Simulation summary

Formula, Symmetry, Case, Functional, Result
ZrTl, "P4/nmm, No. 129", lattice parameters set to ZrAg values, DFT (PBE), density of states within about 0.2 eV of the Fermi energy 1.126 states/eV per atom; Fermi velocity averaged over the Fermi surface 3.007 10⁵ m/s
ordered Ge0.5Si5.5C, "R3m, No. 160", "under biaxial strain of +2.4% in the (0001) plane, other dimensions fixed", PET-OMat-S (machine-learned potential), total energy per atom referenced to zero strain 12.98 meV atom⁻¹; mean in-plane normal stress in the tension-positive convention 4.697 GPa